formula & case & method & remark & shortest In-In bond length in the cluster [angstrom] & shortest adsorbate–O(surface) distance [angstrom] & Q$_{Bader}$ of the cluster [e] & Σm_Hirshfeld over the cluster atoms (spin only) [μ_B] & binding energy of the cluster to the surface, relative to the free cluster in the same frozen geometry (positive if bound) [eV] \\
\hline
In_2/ZnO(10$\bar{1}$0) (wurtzite, bare surface) & lowest-energy non-flat-lying structure & r2SCAN+rVV10 & the heaped form may be barely stable, or a saddle & 2.94 & 2.24 & 0.74 & 0.8 & 1.80 \\